First-principles data

An interstitial H atom paired with a Pd substitutional (H(i)–Pd(Si)) in c-Si (charge 0, spin 1/2, about C1 symmetry, nucleus: Si with 1 H at 1.70 Å, 3 Si at 2.32 to 2.37 Å and 1 Pd at 2.44 Å, 4.04 Å from the atom with the most spin) was studied in r²SCAN on HSE06 geometries, where its net spin within the atom's Voronoi cell equals 0.085 electrons.